We ran r²SCAN on interstitial H complexed with a substitutional As impurity at the Si site in 4H-SiC (4H polytype, charge state 0, point group Cs) and found that its interatomic distance d_H–Si from the defect H, averaged over 3 adjacent Si atoms is 1.804 Å and its total spin magnetic moment is 0 μB.